DFT results

At the r²SCAN+rVV10 level, AlInS2Se (Cmc21, No. 36) shows a mean phonon frequency ⟨ω⟩ for In atoms of 115 cm^-1, a mean phonon frequency ⟨ω⟩ for Al atoms of 320 cm^-1, a mean phonon frequency ⟨ω⟩ for Se atoms of 146 cm^-1 and a mean phonon frequency ⟨ω⟩ for S atoms of 245 cm^-1. At the DFT (r2SCAN) level, O13Te6Zn (R-3, No. 148) shows a mean phonon frequency ⟨ω⟩ for Zn atoms of 150 cm^-1, a mean phonon frequency ⟨ω⟩ for Te atoms of 175 cm^-1 and a mean phonon frequency ⟨ω⟩ for O atoms of 404 cm^-1.